Simulation summary

| formula | space group | system | functional | remark | result |
|---|---|---|---|---|---|
| Pt3Au2 | P-3m1 | Cd substituting for Au, 1 in 14 | GGA-PBEsol | - | density of states within about 0.4 eV of the Fermi energy 0.919 states/eV per atom |
| rock-salt TiN | Fm-3m | Ce substituting for Ti, 1 in 16 | PBEsol+U+SOC | - | density of states within about 0.4 eV of the Fermi energy 0.416 states/eV per atom |
| SnGe15 | P-42m | In substituting for Ge (site 1 of 6), 6.67% In | OFR2 | - | density of states within about 0.4 eV of the Fermi energy 0.157 states/eV per atom |
| Mn2CoPtNi8 | P2/m | - | PBEsol+SOC | - | density of states within about 0.4 eV of the Fermi energy 1.373 states/eV per atom; largest local spin magnetic moment μ_spin 3.180 Bohr magnetons; magnitude of the largest atomic orbital magnetic moment 0.097 Bohr magnetons |
| LaY₂In | I4̄m2 | V_In× defect, calculated in a cell of 36 atoms | GGA-PBEsol | - | density of states within about 0.4 eV of the Fermi energy 1.226 states/eV per atom |
| Ti₄VGe₃ | C2/c | W_V defect, on 1 of 4 sublattice sites | r²SCAN | - | density of states within about 0.4 eV of the Fermi energy 0.751 states/eV per atom |
| Sc₂NbPt₉ | P4/mmm | Er_Sc defect, on 1 of 4 sublattice sites | r²SCAN | doubtful | density of states within about 0.4 eV of the Fermi energy 0.403 states/eV per atom |
| WFe₂Ni | I4̄m2 | Mn_W defect, on 1 of 8 sublattice sites | GGA-PBEsol | doubtful | density of states within about 0.4 eV of the Fermi energy 0.954 states/eV per atom; spin polarization near E_F -13.21 %; cell spin magnetic moment 19.97 Bohr magnetons; largest local spin magnetic moment μ_spin 2.331 Bohr magnetons |